Simulation summary

Q: What does GFN1-xTB (tight binding) give for Al4P3Sb in Amm2 (+1% uniaxial strain along [100])?
A: The strain energy Es is 0.638 meV per atom and the σ_uniaxial (tensile > 0) is 0.916 GPa.

Q: What does r2SCAN give for scheelite-type ScVO4 (+1% biaxial strain in the (110) plane)?
A: The strain energy Es is 1.088 meV per atom and the mean in-plane stress σ∥ (positive = tensile) is 1.678 GPa.

Task: estimate the r²SCAN+SOC result for ordered PbSnSe0.5Te1.5 in R3m (+0.5% biaxial strain in the (0001) plane).
Answer: strain energy Es 0.322 meV per atom and mean in-plane stress σ∥ (positive = tensile) 0.310 GPa

Task: estimate the PET-MAD-S 1.6 (machine-learned potential) result for cotunnite HfO2 in Pnma (+1.2% biaxial strain in the (001) plane).
Answer: strain energy Es 3.888 meV per atom and mean in-plane stress σ∥ (positive = tensile) 5.140 GPa

Q: What does PET-MAD-S 1.6 (machine-learned potential) give for PbO2 in I41/amd (+3% biaxial strain in the (100) plane)?
A: The strain energy Es is 16.31 meV per atom and the mean in-plane stress σ∥ (positive = tensile) is 5.229 GPa.

Task: estimate the HSE06 result for IrIn2 in C2/m (+3% biaxial strain in the (001) plane) (remark: doubtful).
Answer: strain energy Es 15.52 meV per atom

Q: What does PET-MAD-S 1.6 (machine-learned potential) give for ordered MgS0.5Se0.5 in P-4m2 (-2.4% uniaxial strain along [001])?
A: The strain energy Es is 1.176 meV per atom and the σ_uniaxial (tensile > 0) is -0.623 GPa.

Task: estimate the r2SCAN result for GaAlBP3 in P3m1 (+0.75% biaxial strain in the (0001) plane).
Answer: strain energy Es 1.274 meV per atom and mean in-plane stress σ∥ (positive = tensile) 1.587 GPa

Q: What does PBEsol give for CuBC4N4 in P-43m (-2.4% biaxial strain in the (111) plane)?
A: The strain energy Es is 2.787 meV per atom and the mean in-plane stress σ∥ (positive = tensile) is -1.130 GPa.

Task: estimate the r²SCAN+SOC result for BaPt2As in I-42d (-2% uniaxial strain along [110]).
Answer: strain energy Es 1.243 meV per atom and σ_uniaxial (tensile > 0) -0.730 GPa

Task: estimate the PBEsol result for B3As2Sb in I-4m2 (+2.25% shear strain between [001] and [110]).
Answer: strain energy Es 3.008 meV per atom and σ_shear 2.854 GPa

Q: What does r2SCAN give for Cd6SeS3Te2 in C2 (+1.2% shear strain between [100] and [010])?
A: The strain energy Es is 0.277 meV per atom and the σ_shear is 0.255 GPa.

Task: estimate the MACE-MPA-0 (machine-learned potential) result for La2Zn2AsSbO2 in P4mm (+0.8% biaxial strain in the (001) plane).
Answer: strain energy Es 0.929 meV per atom and mean in-plane stress σ∥ (positive = tensile) 0.909 GPa

Q: What does r2SCAN give for pyrite-type GeN2 (+0.5% biaxial strain in the (001) plane)?
A: The strain energy Es is 0.816 meV per atom and the mean in-plane stress σ∥ (positive = tensile) is 3.026 GPa.

Q: What does EAM (force field) give for Ti2TaW5 in C2/m (+3% biaxial strain in the (001) plane)?
A: The strain energy Es is 34.46 meV per atom and the mean in-plane stress σ∥ (positive = tensile) is 10.62 GPa.

Task: estimate the LDA result for CsRb2At3 in P-3m1 (+1% biaxial strain in the (0001) plane).
Answer: strain energy Es 0.352 meV per atom and mean in-plane stress σ∥ (positive = tensile) 0.111 GPa

Q: What does r2SCAN give for MgY3N in Pm-3m (+1.5% biaxial strain in the (001) plane)?
A: The strain energy Es is 4.254 meV per atom and the mean in-plane stress σ∥ (positive = tensile) is 1.839 GPa.

Q: What does MACE-MPA-0 (machine-learned potential) give for HfSn2 in Cmcm (-1.5% biaxial strain in the (001) plane)?
A: The strain energy Es is 3.896 meV per atom and the mean in-plane stress σ∥ (positive = tensile) is -1.838 GPa.

Task: estimate the vdW-DF3-opt1 result for SiSSe in C2/m (-1.5% biaxial strain in the (001) plane) (remark: doubtful: it relaxed to a cell whose proportions differ from the given one's by over 8%).
Answer: strain energy Es 2.876 meV per atom and mean in-plane stress σ∥ (positive = tensile) -1.207 GPa

Task: estimate the PET-OMat-S (machine-learned potential) result for Ruddlesden-Popper Sr2TiO4 in I4/mmm (+4.5% shear strain between [100] and [001]).
Answer: strain energy Es 6.227 meV per atom and σ_shear 3.086 GPa

Q: What does GFN1-xTB (tight binding) give for ordered In0.25Al0.75P0.75As0.25 in Pmm2 (+0.75% biaxial strain in the (001) plane)?
A: The strain energy Es is 0.617 meV per atom and the mean in-plane stress σ∥ (positive = tensile) is 0.579 GPa.

Task: estimate the HSE06 result for SbTe5 in P2/m (+1% biaxial strain in the (001) plane).
Answer: strain energy Es 0.754 meV per atom and mean in-plane stress σ∥ (positive = tensile) 0.374 GPa

Task: estimate the rigid-ion Morse (force field) result for ordered Mg0.75Zn0.25O in Cmmm (-2% biaxial strain in the (001) plane).
Answer: strain energy Es 8.552 meV per atom and mean in-plane stress σ∥ (positive = tensile) -7.479 GPa

Q: What does SG4 give for In2Al2As3Sb in R3m (+3% uniaxial strain along [1-100], other dimensions held)?
A: The strain energy Es is 6.558 meV per atom and the σ_uniaxial (tensile > 0) is 2.693 GPa.